{"formula": "potassium titanium telluride K2Ti3Te4", "sg": "No. 12", "case": "(001) surface", "xc": "r2SCAN+rVV10", "γ_surf [J m⁻²]": 0.24}
{"formula": "W5Re2Ge2", "sg": "I4/mmm", "xc": "r²SCAN", "heat of formation [eV atom⁻¹]": 0.07}
{"formula": "tantalum tungsten carbide Ta2WC3", "sg": "No. 186", "case": "(20-21) surface", "xc": "PBEsol", "γ_surf [J m⁻²]": 3.22}
{"formula": "Cu4GeSe4", "sg": "No. 160", "xc": "r²SCAN", "heat of formation [eV atom⁻¹]": -0.19}
{"formula": "Mg2Tc(BF4)6", "sg": "P-1", "xc": "r2SCAN+rVV10", "remark": "the magnetic order is undecided", "maximum local moment m_max [μB]": 3.58, "μ0M [T]": 0.16, "energy of the lowest non-ferromagnetic order relative to the ferromagnetic state [meV per magnetic atom]": 0.0}
{"formula": "NpHO", "sg": "R-3m", "xc": "r²SCAN", "D_calc [g/cm3]": 10.04, "E_hull (compound itself excluded from the hull) [meV/atom]": -42, "energy of cohesion [eV atom⁻¹]": 5.39}
{"formula": "iron aluminum molybdenum oxide FeAl8Mo7O24", "sg": "No. 6", "xc": "r2SCAN+U", "cell volume per atom [A^3/atom]": 11.9}
{"formula": "Tl2BaSiS4", "sg": "No. 14", "xc": "r2SCAN+rVV10", "D_calc [g/cm3]": 5.37, "E_hull (compound itself excluded from the hull) [meV/atom]": 9, "energy of cohesion [eV atom⁻¹]": 4.19}
{"formula": "aluminum vanadium selenide AlV2Se4", "sg": "No. 11", "xc": "r2SCAN+rVV10", "barrier height for layer gliding [meV Å⁻²]": 1.27, "energy barrier for interlayer sliding at the more resistant gap if two exist [meV Å⁻²]": 1.27}
{"formula": "scandium osmium silicide Sc3Os2Si3", "sg": "No. 63", "xc": "r²SCAN", "heat of formation [eV atom⁻¹]": -0.88}
{"formula": "intermetallic BaPdPt2", "sg": "No. 194", "xc": "r²SCAN", "heat of formation [eV atom⁻¹]": -0.68}
{"formula": "Na5Mg10In4GaTe20", "sg": "Pmn21", "case": "(310) surface", "xc": "r2SCAN+rVV10", "γ_surf [J m⁻²]": 0.37}